DFT results

CaMgMn2Bi4 (Pmm2, no. 25) was studied in DFT-PBEsol (remark: doubtful), where its mean density of states in a window of roughly ±0.2 eV centred on EF equals 0.471 states/eV per atom.

Ag2HgSi (F-43m) was studied in DFT-PBEsol, where its mean density of states in a window of roughly ±0.2 eV centred on EF equals 0.471 states/eV per atom and its ⟨vF⟩ equals 7.534 10⁵ m/s.

ThCr2Si2-type BaRu2As2 (I4/mmm, no. 139) was studied in DFT-r2SCAN, where its mean density of states in a window of roughly ±0.2 eV centred on EF equals 0.346 states/eV per atom.

Within DFT-r2SCAN, D023 HfAl3 ((110) plane strained biaxially by +3%, remaining dimensions unchanged) is found to have a mean density of states in a window of roughly ±0.2 eV centred on EF of 0.267 states/eV per atom, a strain energy of 26.07 meV/atom and a mean in-plane stress σ∥ (positive = tensile) of 7.691 GPa.

Within r²SCAN+rVV10, NbS2 (P-3m1, no. 164) is found to have a mean density of states in a window of roughly ±0.2 eV centred on EF of 0.520 states/eV per atom and a ⟨vF⟩ of 5.034 10⁵ m/s.

MoReS2Se2 (P3m1, no. 156) was studied in DFT-r2SCAN, where its mean density of states in a window of roughly ±0.2 eV centred on EF equals 0.472 states/eV per atom.

LiLaSnP2 (Pmmm) was studied in DFT-PBE, where its mean density of states in a window of roughly ±0.2 eV centred on EF equals 0.302 states/eV per atom.

Within DFT-PBEsol, HfTaCN (P3m1) is found to have a mean density of states in a window of roughly ±0.2 eV centred on EF of 0.197 states/eV per atom and a ⟨vF⟩ of 5.293 10⁵ m/s.

Within DFT-PBE, ZrCo2 (Fd-3m, no. 227) is found to have a mean density of states in a window of roughly ±0.2 eV centred on EF of 1.310 states/eV per atom.

TiWTaC3 (P3m1, no. 156) (-1.5% (0001) biaxial strain) was studied in DFT (LDA), where its mean density of states in a window of roughly ±0.2 eV centred on EF equals 0.344 states/eV per atom.

TaTiSi2 (R-3m, no. 166) (-3% (0001) biaxial strain) was studied in DFT-r2SCAN, where its mean density of states in a window of roughly ±0.2 eV centred on EF equals 0.519 states/eV per atom and its ⟨vF⟩ equals 4.670 10⁵ m/s.

Sc3Nb3Bi2 (Amm2, no. 38) (under 2 GPa pressure) was studied in rSCAN, where its mean density of states in a window of roughly ±0.2 eV centred on EF equals 0.792 states/eV per atom.

CsCl-type YAu was studied in LAK, where its mean density of states in a window of roughly ±0.2 eV centred on EF equals 0.547 states/eV per atom and its ⟨vF⟩ equals 6.817 10⁵ m/s.

Within DFT-r2SCAN, SrCo2P2 (I4/mmm, no. 139) is found to have a mean density of states in a window of roughly ±0.2 eV centred on EF of 0.505 states/eV per atom, a spin polarization around the Fermi energy of 27.98 % and a maximum spin magnetic moment on a single atom of 0.523 μB.

Si3CGe2 (Imm2, no. 44) (+2% axial strain in the [010] direction) was studied in DFT-r2SCAN, where its mean density of states in a window of roughly ±0.2 eV centred on EF equals 0.069 states/eV per atom.

A nanosheet of TaPtS4 was studied in RPBE+SOC, where its mean density of states in a window of roughly ±0.2 eV centred on EF equals 0.570 states/eV per atom.

PdMg (R-3m, no. 166) was studied in DFT-PBEsol, where its mean density of states in a window of roughly ±0.2 eV centred on EF equals 0.375 states/eV per atom, its modulus of rigidity (Hill average) equals 30.45 GPa, its VRH-averaged elastic modulus E equals 82.98 GPa, its energy per atom referenced to the CsCl-type structure equals 214.2 meV/atom, its Poisson's ratio (Voigt–Reuss–Hill average) equals 0.362 and its aggregate compressional wave velocity VP equals 4.571 km s⁻¹.

Within DFT (LDA), ZrVTa2Si2 (Amm2, no. 38) (under 6 GPa pressure) is found to have a mean density of states in a window of roughly ±0.2 eV centred on EF of 0.693 states/eV per atom.

La2Ni2I (P-6m2, no. 187) was studied in DFT-PBE, where its mean density of states in a window of roughly ±0.2 eV centred on EF equals 1.020 states/eV per atom.

Within DFT-PBE, CdMnTe2 (P4/mmm, no. 123) (constrained to the CdZnTe2 lattice) is found to have a mean density of states in a window of roughly ±0.2 eV centred on EF of 0.242 states/eV per atom, a ⟨vF⟩ of 5.735 10⁵ m/s, a spin polarization around the Fermi energy of 68.13 % and a maximum spin magnetic moment on a single atom of 4.514 μB.

FeSi (P213, no. 198) (constrained to the RuSi lattice) was studied in DFT-PBEsol, where its mean density of states in a window of roughly ±0.2 eV centred on EF equals 0.897 states/eV per atom, its spin polarization around the Fermi energy equals -72.03 % and its maximum spin magnetic moment on a single atom equals 1.148 μB.

Within TPSS, NaAuCl2 (P4/mmm) (remark: doubtful) is found to have a mean density of states in a window of roughly ±0.2 eV centred on EF of 0.136 states/eV per atom.

Within DFT-PBE, CuGe2 (I4/mcm, no. 140) (I4/mcm before relaxation) is found to have a mean density of states in a window of roughly ±0.2 eV centred on EF of 0.370 states/eV per atom.

Within rVV10, LaVSe4 (P2/m, no. 10) is found to have a mean density of states in a window of roughly ±0.2 eV centred on EF of 0.626 states/eV per atom, a spin polarization around the Fermi energy of 56.93 % and a maximum spin magnetic moment on a single atom of 1.297 μB.

Ti2ZrMoSi4 (Pm, no. 6) (-3% axial strain in the [001] direction) was studied in WC, where its mean density of states in a window of roughly ±0.2 eV centred on EF equals 0.612 states/eV per atom.

Within DFT-PBE, NbSiC2 (P-4m2, no. 115) is found to have a mean density of states in a window of roughly ±0.2 eV centred on EF of 0.665 states/eV per atom, a ⟨vF⟩ of 3.416 10⁵ m/s, an isotropically averaged Drude plasma energy of 4.549 eV, an intraband plasma energy for polarisation parallel to the basal plane of 4.895 eV, an intraband plasma energy for polarisation parallel to the c axis of 3.762 eV and a direction-averaged ρλ of 10.02 10⁻¹⁶ Ω m².

Within DFT-PBE, VZr2CN2 (P3m1, no. 156) is found to have a mean density of states in a window of roughly ±0.2 eV centred on EF of 0.420 states/eV per atom, an isotropically averaged Drude plasma energy of 4.157 eV, an intraband plasma energy for polarisation parallel to the basal plane of 4.378 eV, an intraband plasma energy for polarisation parallel to the c axis of 3.673 eV, a direction-averaged ρλ of 12.66 10⁻¹⁶ Ω m² and a bulk resistivity × MFP, basal plane of 11.04 10⁻¹⁶ Ω m².

Within DFT-PBE, delta-TiCu (P4/mmm) is found to have a mean density of states in a window of roughly ±0.2 eV centred on EF of 1.133 states/eV per atom and a ⟨vF⟩ of 4.040 10⁵ m/s.

BaEuNi4P4 (C2/m, no. 12) was studied in DFT-PBEsol, where its mean density of states in a window of roughly ±0.2 eV centred on EF equals 0.881 states/eV per atom, its spin polarization around the Fermi energy equals 17.17 % and its maximum spin magnetic moment on a single atom equals 6.491 μB.

WC-type MoC ([1-100]–[11-20] shear strain: +0.75%) was studied in DFT (LDA), where its mean density of states in a window of roughly ±0.2 eV centred on EF equals 0.214 states/eV per atom and its ⟨vF⟩ equals 5.602 10⁵ m/s.

PtCoNi2Si4 (Pm, no. 6) (constrained to the PtPdNi2Si4 lattice) was studied in vdW-DF2, where its mean density of states in a window of roughly ±0.2 eV centred on EF equals 0.365 states/eV per atom.

Co2NiSi6 (Immm) was studied in WC+SOC, where its mean density of states in a window of roughly ±0.2 eV centred on EF equals 0.234 states/eV per atom.